Q: What does rev-vdW-DF2 give for the band of the Si-O stretch of OH bonded to In and Si (one mode per cell) at the reacting site after the step O-H* + InMe3 → O-InMe2* + CH4 on hydroxylated α-cristobalite SiO<sub>2</sub>(101) (single silanols, 4.9 OH/nm²) (1.6 nm² cell) (remark: the product may have lower forms)?
A: The average length of the stretching bonds is 1.672 Å.

Q: What does r2SCAN on HSE06 geometries give for the complex formed by interstitial F and a substitutional Nb impurity at the Hf site (F<sub>i</sub>–Nb<sub>Hf</sub>) in m-HfO<sub>2</sub> (charge -1, spin 1/2, about C1 symmetry, nucleus: Nb with 7 O at 2.02 to 2.35 Å and 1 F at 2.50 Å, part of the defect and with the most spin)?
A: The spin-up minus spin-down electron count in the atom's Voronoi cell is 0.783 electrons.